Computed values

Ag₃Sn (space group P6₃/mmc), (0001)-oriented surface, 7.1 Å thick film | WC (remark: doubtful: the k-mesh, or the interpolation on it, may be too coarse) | N(E) within ~0.2 eV of EF: 0.349 states/eV per atom
Fe₄Pt₄Ni (space group I4/mmm) | PBEsol+SOC | N(E) within ~0.2 eV of EF: 1.075 states/eV per atom | maximum spin magnetic moment on a single atom: 2.786 μB | largest orbital moment magnitude on any atom: 0.052 μB
La₃Bi₇, (010) thin film, thickness t ≈ 13 Å | PBEsol | N(E) within ~0.2 eV of EF: 0.527 states/eV per atom
PtZn₃ (space group Pmmn), (100)-oriented surface, 8.7 Å thick film | PBEsol | N(E) within ~0.2 eV of EF: 0.331 states/eV per atom
AgCuAl (space group I4mm), (100)-oriented surface, 4.7 Å thick film | r2SCAN | N(E) within ~0.2 eV of EF: 0.274 states/eV per atom
Nb₂CuAl₃ (space group P6₃/mmc), (101̄0)-oriented surface, 13.3 Å thick film | r2SCAN+rVV10 | N(E) within ~0.2 eV of EF: 0.434 states/eV per atom
Co3Si, (100) film, about 8 Å thick, with Ni for the outermost Co | HSE12s | N(E) within ~0.2 eV of EF: 0.229 states/eV per atom | spin polarization near EF: 43.76 % | maximum spin magnetic moment on a single atom: 2.128 μB
TiAgIn (space group C2/m) | HSE06 | N(E) within ~0.2 eV of EF: 0.353 states/eV per atom | spin polarization near EF: 22.30 % | maximum spin magnetic moment on a single atom: 1.064 μB
Pd₂AsTe (space group P2₁/c), (010)-oriented surface, 9.7 Å thick film | r2SCAN | N(E) within ~0.2 eV of EF: 0.544 states/eV per atom
MgMo₂Si₂ (space group P4/mbm), (100)-oriented surface, 9.9 Å thick film | HSE06 | N(E) within ~0.2 eV of EF: 0.475 states/eV per atom
CoPd3Ni3 (space group R3m) | r2SCAN | N(E) within ~0.2 eV of EF: 0.949 states/eV per atom | spin polarization near EF: -67.06 % | maximum spin magnetic moment on a single atom: 2.086 μB
CoAl3 (space group P-3m1), (10-10) surface, 14.6 Å film | HSE06 | N(E) within ~0.2 eV of EF: 0.283 states/eV per atom | spin polarization near EF: -9.13 % | maximum spin magnetic moment on a single atom: 1.467 μB
Nb2S (space group C2/m), (100) surface, 6.8 Å film | r2SCAN | N(E) within ~0.2 eV of EF: 0.591 states/eV per atom
ordered Mg₀.₈Zn₀.₂Ag (space group P4/mmm), (110)-oriented surface, 6.9 Å thick film | r2SCAN | N(E) within ~0.2 eV of EF: 0.326 states/eV per atom
LaIr₂Al₃ (space group Cmcm), (110)-oriented surface, 12.3 Å thick film | HSE06 | N(E) within ~0.2 eV of EF: 0.424 states/eV per atom
Hf₂Ta₂C₃ (space group C2/m), (001)-oriented surface, 10.6 Å thick film | SCAN+rVV10 | N(E) within ~0.2 eV of EF: 0.459 states/eV per atom
Pu₂Pd₂In (space group P4/mbm), (100)-oriented surface, 7.4 Å thick film | LDA (remark: not the ground state) | N(E) within ~0.2 eV of EF: 3.903 states/eV per atom | spin polarization near EF: 81.41 % | maximum spin magnetic moment on a single atom: 5.063 μB
Mg2PdSn2, (101) film, about 9 Å thick (on the ordered crystal's own axes), with In for the outermost Mg | SCAN+rVV10 | N(E) within ~0.2 eV of EF: 0.323 states/eV per atom
TlNi₃O₆ (space group C2/m) | r2SCAN | N(E) within ~0.2 eV of EF: 0.742 states/eV per atom | Hill shear modulus: 29.98 GPa | VRH-averaged elastic modulus E: 78.59 GPa | ν_VRH: 0.311 | aggregate compressional wave velocity VP: 4.282 km s⁻¹ | vt (polycrystal): 2.244 km s⁻¹
BaIrRhP₂ (space group I4̄m2), (100)-oriented surface, 7.8 Å thick film | PBEsol | N(E) within ~0.2 eV of EF: 0.318 states/eV per atom
Pt3Bi4Te2 (space group P31m), (10-10) surface, 12.2 Å film | PBEsol | N(E) within ~0.2 eV of EF: 0.472 states/eV per atom
TiTa₂Nb₂ (space group C2/m) | HISS | N(E) within ~0.2 eV of EF: 1.068 states/eV per atom
A15 elemental chromium, (001)-oriented surface, 10.7 Å thick film | HSE06 | N(E) within ~0.2 eV of EF: 0.658 states/eV per atom
CaC6 (space group R-3m), (10-10) surface, 3.7 Å film | PBEsol | N(E) within ~0.2 eV of EF: 0.111 states/eV per atom